According to PET-MAD-S 1.6 (machine-learned potential), BaAu [Pm-3m] has a Debye temperature from elastic wave velocities of 157.3 K.